monoclinic aluminum gallium vanadium selenide AlGaV2Se8 [#5] by r2SCAN meta-GGA -> electron effective mass m* 0.64 m₀